R-3m KErTe2(10-14) on I-42d SiO2(101) | r2SCAN+rVV10 with HSE06 band edges (remark: 4f levels left out) | VBO (KErTe₂ relative to SiO₂) 4.18 eV | CBO (KErTe₂ relative to SiO₂) -2.01 eV